{"compound": "LiGaTi2O6", "space_group": "Cm, no. 8", "system": "temperature: 500, phases: crystal", "method": "DFT (r2SCAN)", "DFT-MD volume of the crystalline solid at 500 K [Å3/atom]": 10.91}